- MgGeP2 (I-42d), Fe on Ge's site: the study of a defect (r2SCAN, against HSE06's band edges) defect formation energy E_f (EF at midgap, most favorable chemical potentials) 2.10 eV
- tetragonal Hf4RhCu (P4/mmm, No. 123): r2SCAN+rVV10 magnetic moment per atom 0.00 Bohr magnetons per atom
- tetragonal Fe11Co5(201) slab (P4/mmm, No. 123): DFT (r2SCAN) surface energy γ 2.84 J/m²
- orthorhombic Nb36IrSi23(201) slab (Pmm2, No. 25): DFT (r2SCAN) surface energy γ 2.43 J/m²
- orthorhombic Ba2LaO3 (Immm, No. 71), Cl_i: DFT (r2SCAN) (remark: with one O atom pushed out of its site, with the framework broken) single-atom chlorine binding energy in the host 1.79 eV
- tetragonal Sc2IrGa8(102) slab (P4/mmm, No. 123): DFT (r2SCAN) surface energy γ 1.16 J/m²
- hexagonal Sc12ZrAl3 (P-6m2, No. 187): DFT (r2SCAN) E_form -0.18 eV atom⁻¹
- monoclinic HfSe2Br2 (C2/m, No. 12): HSE06+D3 computed minimum vertical gap between the valence and conduction bands 1.85 eV, computed band gap in the presence of spin-orbit coupling 1.78 eV, volumetric mass density 6.40 g/cc, decomposition energy (negative if stable) 19 meV/atom
- CaZrO3 (R3c): hybrid DFT (HSE06) magnetic moment per atom 0.00 Bohr magnetons per atom
- tetragonal ZrMoAl6(111) slab (P4/mmm, No. 123): DFT (r2SCAN) vacuum work function 4.14 eV
- monoclinic Sc4ZrN5(31-2) slab (C2/m, No. 12): DFT (r2SCAN) vacuum work function 2.36 eV
- orthorhombic Zr3ZnN(010) slab (Cmcm, No. 63): DFT (r2SCAN) surface energy γ 1.76 J/m²
- SrMgF4 (Cmc21): r2SCAN+rVV10 B0 76 GPa
- orthorhombic Nb4SiC2 (Cmcm, No. 63): DFT (r2SCAN) elongation of the crystal's equilibrium form 1.16, degree of flatness of the equilibrium particle shape 1.033, dominant facet family's share of the equilibrium crystal shape (ECS) area 55 %, average surface energy of the equilibrium crystal shape 2.20 J/m², ΔEf (5 nm particle) -0.412 eV atom⁻¹, Wulff crystal sphericity 0.89
- BaMgO2 (Cmcm): DFT (r2SCAN) (remark: no self-trapped carrier was found) EST (electron) 0.00 eV, EST (electron localised on a metal or metalloid) 0.00 eV
- orthorhombic TaAl2 (Pnma, No. 62): DFT (r2SCAN) average energy of a set of vacancies 1.57 eV
- orthorhombic LaNi4Ge (Cmmm, No. 65): DFT (r2SCAN) B0 143 GPa
- Ge8Se7S (P-1): r2SCAN+rVV10 layer exfoliation energy 29.7 meV Å⁻²
- monoclinic InSbS (C2/m, No. 12): G0W0 with spin-orbit coupling computed bandgap energy 1.59 eV
- hexagonal MgAu2Ga(10-13) slab (P63/mmc, No. 194): DFT (r2SCAN) surface energy γ 1.00 J/m²
- double perovskite Sr2CdTeO6: DFT (r2SCAN) V/N 13.8 Å³ per atom
- monoclinic FeTaSe3 (P21/m, No. 11): r2SCAN+rVV10 energy barrier for interlayer sliding 3.26 meV Å⁻², interlayer sliding barrier (at the harder gap if there are two) 3.26 meV Å⁻²
- orthorhombic BaCe2O4 (Pnma, No. 62): r2SCAN+rVV10 volumetric mass density 6.69 g/cc, decomposition energy (negative if stable) -46 meV/atom, energy of cohesion 6.66 eV atom⁻¹, Fermi-level density of states 0.08 per eV per atom
- monoclinic BiSe2 (C2/m, No. 12): r2SCAN+rVV10 V/N 27.8 Å³ per atom